Within MACE-MPA-0 (machine-learned potential), tetragonal BaMgNi5P2 in P4/mmm, No. 123 is found to have a formation energy from the elements of -0.5 eV per atom. cubic K2CaPbI6 in Fm-3m, No. 225 was studied in LDA (remark: doubtful: it includes the strain energy of another functional's geometry), where its formation energy from the elements equals -1.4 eV per atom. Within PBEsol, monoclinic K2PbGe2Te4 in C2/m, No. 12 is found to have a formation energy from the elements of -0.5 eV per atom. hexagonal Ni7Pb in P-6m2, No. 187 was studied in SevenNet-0 (machine-learned potential), where its formation energy from the elements equals 0.1 eV per atom. Within PBEsol, monoclinic Co4Pd5Ni in P2/m, No. 10 is found to have a formation energy from the elements of 0.1 eV per atom. Within r2SCAN, rhombohedral CsBrF2 in R-3m, No. 166 is found to have a formation energy from the elements of -1.9 eV per atom. GdScCu4 in Pnnm was studied in HSE06 (remark: doubtful: it includes the strain energy of another functional's geometry), where its formation energy from the elements equals -0.2 eV per atom. Within HSE06, rhombohedral Sc3Ag3ReSe8 in R-3m, No. 166 (remark: doubtful: it includes the strain energy of another functional's geometry) is found to have a formation energy from the elements of -1.0 eV per atom.